Calculated properties

With r2SCAN, we obtain for Mg₅YSi (P4/nmm, No. 129) a volume of 22.1 A^3/atom. With r2SCAN, we obtain for RbCu2PaS4 (C2/m) an enthalpy of formation of -1.32 eV/atom.